Task: estimate the BLYP+U result for cubic perovskite TiPbO3 (started as Pmmm).
Answer: energy per atom referenced to the Pm-3m structure 0.00 meV/atom

Q: What does DFT-PBE give for hexagonal YAlO3 (P63/mmc) (remark: doubtful: it includes the strain energy of another functional's geometry)?
A: The energy per atom referenced to the Pm-3m structure is -78.49 meV/atom.

Task: estimate the revTPSS result for cubic PbZrO3 (Pm-3m) (started as Pmmm).
Answer: energy per atom referenced to the Pm-3m structure 0.00 meV/atom